Calculated properties

crystal; system; method; sum of C atomic spin populations [electrons]; sum of Mg atomic spin populations [electrons]; sum of P atomic spin populations [electrons]; sum of Si atomic spin populations [electrons]
4H-SiC; Mg replacing Si next to P replacing Si, 4H structure, complex on a Si k-site and a second Si k-site, net charge 0, spin state S = 1/2, approximate point group C1; DD-PBE0 on HSE06 geometries; 0.91; 0.05; 0.00; 0.04